{"formula": "hexagonal GeO2", "case": "vacancy-mediated C diffusion on the O sublattice, path: the lowest for long-range travel, charge 0", "xc": "DFT-PBEsol", "remark": "a rival form or path lies close; the supercell may bias an open shell's anisotropy; not checked against measurements", "slope of migration energy vs. tensile biaxial strain in the (001) plane [meV/%]": 10, "smallest signed change in migration barrier per unit tensile strain over all orientations, uniaxial stress along [100] [meV/%]": -3, "upper limit over orientations of the slope of hopping barrier versus tensile strain, uniaxial loading along [100] [meV/%]": 10}